Computed values

oxygen vacancy (V_O) in the vicinity of the Al₂O₃/Al₀.₂₅Ga₀.₇₅N(0001) interface, 4.8 Å from the Ga-face Al₀.₂₅Ga₀.₇₅N (0001) interface (interface 1) into the amorphous Al₂O₃, bonded to 3 Al, EF at the Al₀.₂₅Ga₀.₇₅N VBM, O₂-molecule reservoir by r2SCAN (remark: one site in one model; a nearby site is lower; a lower state of another sort isn't counted; not converged with the cell's size; a lower structure may be missing; not checked against measurements) → defect formation energy in charge state +2 3.37 eV
Cl occupying the oxygen site in a-In₂O₃, replacing O that was bonded to In at 2.05, 2.11, 2.20 and 2.23 Å, Fermi energy at the conduction band edge, with respect to ½Cl₂ and ½O₂ by r2SCAN (remark: a learned potential made the glass; not checked against measurements; one site in one model; the ion has left its site, so it's more like an interstitial near a neutral vacancy; in a larger cell the conduction band may take its electrons) → formation energy in charge state -1 4.09 eV
TiF* on N/Ti-terminated TiN(100) by rev-vdW-DF2 (remark: this method missed its lab check) → formation energy w.r.t. Ti(s) + HF(g) + H₂(g) -0.59 eV
interstitial hydrogen near the interface between amorphous Al₂O₃ and the underlying amorphous InGa₃Zn₂O₈, 3.0 Å inside a-InGa₃Zn₂O₈ from interface 2, coordinated by 1 O (q = +1) or by 1 Ga and 1 In (q = -1), EF = EV of a-InGa₃Zn₂O₈, H₂ molecule reference by r2SCAN (remark: one site in one model; not checked against measurements) → defect formation energy in charge state 0 3.24 eV
vacant O site near the boundary between non-crystalline ZrO₂ and non-crystalline Al₂O₃, at a depth of 3.1 Å in amorphous Al₂O₃ from interface 2, 3-fold coordinated by Al, EF = E_VBM of a-ZrO₂, relative to molecular O₂ by r2SCAN (remark: one site in one model; the defect moves or rebonds away from this site; not converged with the cell's size; a lower structure may be missing; not checked against measurements) → defect formation energy in charge state +2 -0.67 eV
Al(CH₂CHCH₂)(C₂H₅)* on Al/Co-terminated CoAl(110) by rev-vdW-DF2 (remark: this method missed its lab check) → formation energy w.r.t. Al(s) + CH₄(g) + H₂(g) 2.01 eV
CH₂CHCHC* on Co/Si-terminated CoSi(100) by r²SCAN+rVV10//rev-vdW-DF2 (remark: the same calculation in rev-vdW-DF2 missed its lab check; the slab's lower magnetic state isn't used) → formation energy referenced to gas-phase CH₄ and H₂ 4.66 eV
N-for-O substitution in amorphous Ga-Zn oxide with 1 Ga to every 2 Zn, replacing O that was bonded to Zn at 1.90, 1.92, 1.95 and 2.04 Å, Fermi energy at the conduction band edge, with respect to ½N₂ and ½O₂ by HSE06 (remark: a learned potential made the glass; not checked against measurements, and a related check on crystals missed; one site in one model) → formation energy in charge state +1 6.38 eV, formation energy in charge state -1 3.64 eV
silicon monovacancy near the interface of Si₃N₄ with the (001) face of silicon, at a depth of 2.5 Å in the Si from interface 2, site bound to 4 Si, Fermi energy at the Si valence band edge, Si as reference state by HSE06 (remark: one site in one model; includes a wider rearrangement of the stack; not checked against measurements) → defect formation energy in charge state 0 1.36 eV
self-trapped holes (a peroxide at charge +2) in amorphous Ga-Zn oxide (Ga:Zn = 1:5), mean over sites at the top of the valence band, Fermi level at the conduction band minimum, against the perfect film by HSE06 (remark: a learned potential made the glass; not checked against measurements, and a related check on crystals missed) → formation energy in charge state +2 3.85 eV
IrH(PF3) adsorbed on Al/Ir-terminated IrAl(110) by rev-vdW-DF2 (remark: this method missed its lab check) → formation energy taking Ir(s), HF(g), PH₃(g) and H₂(g) as the reference states -2.54 eV
CHCHO adsorbed on W(110) by r²SCAN+rVV10//rev-vdW-DF2 (remark: the same calculation in rev-vdW-DF2 missed its lab check) → ΔEf (vs. CH₄(g), H₂O(g), H₂(g)) 0.76 eV
N-for-O substitution in amorphous In-Zn oxide with 2 In to every 1 Zn, at an O site with original In–O bond lengths of 2.09, 2.09 and 2.12 Å, EF at the CBM, referenced to ½N₂ and ½O₂ by HISS (remark: a learned potential made the glass; not checked against measurements, and a related check on crystals missed; one site in one model; includes a lasting rearrangement of the glass) → formation energy in charge state -1 4.32 eV
C(ads) as an atomic adsorbate on Al-terminated Al₃Ta(110) by optB88-vdW//rev-vdW-DF2 (remark: the same calculation in rev-vdW-DF2 missed its lab check) → formation energy referenced to gas-phase CH₄ and H₂ 2.51 eV
CCHCHCCHCHC adsorbed on Rh(211) by optB88-vdW//rev-vdW-DF2 (remark: the same calculation in rev-vdW-DF2 missed its lab check) → formation energy referenced to gas-phase CH₄ and H₂ 6.10 eV
CH₂C on Mo/N-terminated β-Mo₂N(001) by r²SCAN+rVV10//rev-vdW-DF2 (remark: the same calculation in rev-vdW-DF2 missed its lab check) → formation energy referenced to gas-phase CH₄ and H₂ 1.40 eV
interstitial O in amorphous In-Ga-Zn oxide (In:Ga:Zn = 3:1:1), at a site where it rests at charge 0 as a peroxide ion, with O bonded to In at 2.19 Å, In at 2.25 Å, and O bonded to Zn at 2.05 Å, In at 2.23 Å, Fermi level at the conduction band minimum, against ½O2 by HISS (remark: a learned potential made the glass; not checked against measurements, and a related check on crystals missed; a single hole may be bound too weakly; one site in one model) → formation energy in charge state -1 0.14 eV
missing nitrogen atom near the interface of Al₀.₂₅Ga₀.₇₅N coherently grown on GaN(0001), 0.9 Å into the GaN from interface 2, the N face, (000-1), of GaN against Al0.25Ga0.75N, at a site bonded to 1 Al + 3 Ga, Fermi level at the VBM of GaN, against N2 molecules by HSE06 (remark: one site in one model; not checked against measurements) → defect formation energy in charge state +3 0.38 eV, defect formation energy in charge state +2 1.00 eV, defect formation energy in charge state +1 1.44 eV, defect formation energy in charge state 0 4.63 eV, defect formation energy in charge state -1 7.96 eV
AlH(CH₃)₂F on Al-terminated RuAl(100) with 13.0 F atoms per nm² preadsorbed, 1.07 nm² of surface per periodic cell by rev-vdW-DF2 (remark: this method missed its lab check on clean surfaces; the surface itself rearranges; the layer rearranges into a higher form than its reference, and a lower one may exist) → formation energy taking Al(s), CH₄(g), HF(g) and H₂(g) as the reference states -0.44 eV
self-trapped holes (a peroxide at charge +2) in amorphous In-Ga-Zn oxide (In:Ga:Zn = 1:3:2), on atoms within a few Å of an O site at the top of the valence band, originally bonded to Zn at 1.93 Å, Zn at 2.07 Å, In at 2.09 Å, Zn at 2.14 Å, Fermi level at the conduction band minimum, against the perfect film by DD-PBE0 (remark: a learned potential made the glass; not checked against measurements, and a related check on crystals missed; one site in one model) → formation energy in charge state +2 5.41 eV
an interstitial N2 molecule in amorphous InGaZnO4 (cooled at 3 K/ps), mean over sites beside voids, Fermi level at the conduction band minimum, against N2 gas by DD-PBE0 (remark: a learned potential made the glass; not checked against measurements; without dispersion) → formation energy in charge state 0 1.34 eV
H adatom on Cp-covered Ru(0001) (2.5 Cp nm⁻²), 1.59 nm² of surface per periodic cell by r²SCAN+rVV10//rev-vdW-DF2 (remark: the same calculation in rev-vdW-DF2 missed its lab check on clean surfaces) → ΔEf (vs. H₂(g)) -0.87 eV
MoI₂* on tetragonal MoSi₂(110) (Mo/Si termination) by optB88-vdW//rev-vdW-DF2 (remark: the same calculation in rev-vdW-DF2 missed its lab check) → formation energy w.r.t. Mo(s) + HI(g) + H₂(g) -3.02 eV
Al(Me-amd)(CH₃)* on mixed Al/Rh-terminated RhAl(110), Me-amd: N,N'-dimethylacetamidinate by RPBE//rev-vdW-DF2 (remark: the same calculation in rev-vdW-DF2 missed its lab check) → formation energy taking Al(s), CH₄(g), NH₃(g) and H₂(g) as the reference states 4.34 eV
N on O's site in amorphous Ga-Zn oxide (Ga:Zn = 5:1), at an O site originally bonded to Ga at 1.83 Å, Ga at 1.86 Å, Ga at 1.93 Å, Fermi level at the conduction band minimum, against ½N2 and ½O2 by HSE06 (remark: a learned potential made the glass; not checked against measurements, and a related check on crystals missed; a single hole may be bound too weakly; one site in one model) → formation energy in charge state 0 4.34 eV
CH₃CH₂CH₂CH on the Si-terminated (111) surface of C54-phase TiSi₂ by optB88-vdW//rev-vdW-DF2 (remark: the same calculation in rev-vdW-DF2 missed its lab check) → formation energy referenced to gas-phase CH₄ and H₂ 2.58 eV
SiH3SiH2 adsorbed on Si-terminated CoSi2(111) precovered with 5.4 SiCl per nm², 1.12 nm² cell by r²SCAN+rVV10//rev-vdW-DF2 (remark: the same calculation in rev-vdW-DF2 missed its lab check on clean surfaces) → formation energy referenced to gas-phase SiH₄ and H₂ -0.98 eV
F-for-O substitution in amorphous In-Zn oxide with 1 In to every 3 Zn, O site, host d(O–In) = 2.08, 2.11, 2.35 Å and d(O–Zn) = 2.15 Å, EF = E_CBM, μ = ½E(F₂) and ½E(O₂) by HISS (remark: a learned potential made the glass; not checked against measurements; one site in one model) → formation energy in charge state +1 -1.09 eV, formation energy in charge state -1 1.91 eV
interstitial hydrogen near the interface between amorphous HfO₂ and the underlying amorphous SiO₂, within amorphous HfO₂, 4.0 Å off interface 2, attached to 1 O in charge state q = +1, to 3 Hf in charge state q = -1, electron chemical potential at the VBM of a-HfO₂, H₂ molecules as reference by HISS (remark: one site in one model; the H stays a proton, with its electrons on the stack's own atoms; not converged with the cell's size; not checked against measurements) → defect formation energy in charge state 0 1.72 eV
oxygen interstitial defect in a-In-Zn-O, In/Zn = 1/2, at a site where it rests at charge 0 as a peroxide ion, with O bonded to Zn at 1.99 Å, In at 2.13 Å, Zn at 2.45 Å, and O bonded to Zn at 2.08 Å, In at 2.30 Å, In at 2.31 Å, Fermi level at the conduction band minimum, against ½O2 by HSE06 (remark: a learned potential made the glass; not checked against measurements, and a related check on crystals missed; one site in one model) → formation energy in charge state 0 0.83 eV
O vacancy near the interface of amorphous HfO₂ on monolayer WSe₂, site with bonds to 3 Hf in the amorphous HfO₂ layer, 1.5 Å from interface 2, EF at the top of the monolayer WSe₂ valence band, with respect to O₂ molecules by HISS (remark: one site in one model; not checked against measurements) → defect formation energy in charge state +1 4.80 eV, defect formation energy in charge state 0 6.77 eV
NH on the Si-terminated (101̄2) surface of NbSi₂ by RPBE//rev-vdW-DF2 (remark: the same calculation in rev-vdW-DF2 missed its lab check; the surface itself rearranges) → formation energy referenced to gas-phase NH₃ and H₂ -0.51 eV